At the GFN1-xTB (tight binding) level, monoclinic Ge3Si4C3 (space group Cm, #8) (ε_biax = +0.5% in the (100) plane) (remark: doubtful: the gap is so narrow that the bands may be crossed or inverted) shows a calculated bandgap of 0.11 eV.
At the GW (G₀W₀@r2SCAN) level, downeyite (selenium dioxide) (-1.2% uniaxial deformation along [100]) shows an onset energy of strong light absorption (abs. coeff. 10/μm) of 5.785 eV, an optical reflectance for 589 nm light of 10.86 %, a n(589 nm) of 1.983, an imaginary part of the refractive index at 589 nm of 0.000, a n(193 nm) of 2.889 and an imaginary part of the refractive index at 193 nm of 0.834. As measured, unstrained SeO2 (P42/mbc) has a refractive index of 1.76 (at 589 nm).
According to PET-OMat-S (machine-learned potential), monoclinic intermetallic Co2AgPd (space group P21/m, #11) has a G_VRH of 46.58 GPa, an E_VRH of 125.6 GPa, a Voigt-Reuss-Hill Poisson ratio ν_VRH of 0.348, a longitudinal acoustic velocity (polycrystalline average) of 4.488 km s⁻¹, a speed of sound (shear waves, polycrystal) of 2.167 km s⁻¹ and a Debye temperature from elastic constants of 301.6 K.
At the hybrid DFT (HSE06) level, rhombohedral scandium tin nitride Sc3Sn2N4 (space group R-3m, #166) shows a density of states N(E) averaged over approximately EF ± 0.2 eV of 0.248 states/eV per atom.
At the DFT (LDA) level, Cs3RbIr2Cl2Br10 (space group Pmm2) shows a density of states N(E) averaged over approximately EF ± 0.4 eV of 0.861 states/eV per atom.
According to hybrid DFT (HSE06), KYHfTiO6 (space group F-43m) (at 4 GPa) has a calculated min. direct gap of 3.854 eV and a directionally averaged hole effective mass (harmonic mean) of 1.126 m_e.
At the hybrid DFT (HSE06) level, Mg5Zn (space group Amm2) shows a density of states N(E) averaged over approximately EF ± 0.2 eV of 0.325 states/eV per atom.
According to MACE-MPA-0 (machine-learned potential), tetragonal intermetallic FeSn4 (space group P4/mcc, #124) has a bulk modulus B of 40 GPa.